Calculated properties

Calculations on a Ga atom (neighbours O at 1.89, 1.94, 1.94 and 1.97 Å; H at 1.65 Å; nearest metal Ga at 2.79 Å; 1.65 Å from the defect) at interstitial H (charge -1; as H on metal; nearest metals Ga at 1.7 Å, Ga at 1.8 Å, Ga at 2.6 Å, Ga at 2.9 Å and Ga at 3.2 Å) in a-Ga₂O₃ with r2SCAN ΔSCF (remark: not checked against measurements; a learned potential made the glass; usually not the lowest form at this charge; without the cell's charged background, about 0.2 eV higher per unit of positive charge) yield a ΔBE(Ga 2p) relative to the Ga mean in the defect-free film of -0.37 eV.